{"formula": "rhombohedral Sr2Pt3O8", "sg": "R-3m", "xc": "r2SCAN meta-GGA", "mean electron mass [m_e]": 2.20}